DFT results

Q: What does HSE06+BSE give for AuGaSe2 (P4_2/m)?
A: The median optical excitation energy is 5.411 eV.